Calculated properties

Sr5Pa3O12 [P-62m, #189] by r2SCAN => calculated VBM–CBM gap 0.00 eV